BEEF-vdW run on 1T-CrTe2 [P-3m1] finished: E_form = -0.2 eV/atom
LDA run on NaLaSe2 [R-3m] finished: E_form = -1.7 eV/atom
PET-MAD-S 1.6 (machine-learned potential) run on copper indium diselenide [#121] finished: E_form = -0.5 eV/atom; vs lab value: CuInSe2 (I-42d): formation enthalpy = -200 kJ/mol
AM05 run on Mg3Au2Zn [Cmmm] (remark: doubtful: it includes the strain energy of another functional's geometry) finished: E_form = -0.4 eV/atom
MACE-MPA-0+D3(BJ) (machine-learned potential) run on Ca5OSe4 [#119] finished: E_form = -2.0 eV/atom
HSE06 run on Mo-In compound Mo3In [#223] finished: E_form = 0.2 eV/atom
AM05 run on Ir-Cu compound IrCu3 [#47] finished: E_form = 0.1 eV/atom
WC run on Ba3SrSn2S8 (barium strontium tin sulfide) [#5] (remark: doubtful: it includes the strain energy of another functional's geometry) finished: E_form = -1.5 eV/atom